First-principles data

We ran PET-MAD corrected by r2SCAN+U, by classical dynamics on BaMgO2 (space group P3_121, #152) (element: O, temperature: 1200, vacancies: 2) and found that its activation energy of O's diffusion with 2% of its sites empty, in dynamics under a potential corrected by DFT is 1.26 eV.
We ran PET-OMat corrected by r2SCAN, by classical dynamics on Ba2BiO6Ru (space group P6_3/mmc, #194) and found that its activation energy of O's diffusion with 2% of its sites empty, in dynamics under a potential corrected by DFT is 0.56 eV, its log10 of O's tracer diffusion coefficient (or its upper limit) at 1200 K with 2% of its sites empty, in dynamics under a potential corrected by DFT is -6.67 cm²/s and its log ionic conductivity of O (or its upper limit) at 1200 K with 2% of its sites empty is -1.37 log₁₀ of S/cm.